Computed values

[HSE06 on r²SCAN geometries] underdense amorphous InGaZnO4 of density 5.53 g/cm³, O atom (neighbours In at 2.07 Å (which has 4 O), Zn at 2.21 Å (5 O), In at 2.27 Å (5 O), In at 2.30 Å (4 O); 2.76 Å from the defect) at an O vacancy (charge +1; the missing O was bonded to 1 In, 1 Ga and 1 Zn; nearest metals In at 2.3 Å, Zn at 2.3 Å, Ga at 2.6 Å, Zn at 3.2 Å and Zn at 3.4 Å) (remark: not checked against measurements; a learned potential made the glass; it may ionize in a larger cell): isotropic ¹⁷O hyperfine coupling = -106 MHz, principal ¹⁷O hyperfine value (smallest in size) = -93.0 MHz, principal ¹⁷O hyperfine value (middle in size) = -93.0 MHz, principal ¹⁷O hyperfine value (largest in size) = -133 MHz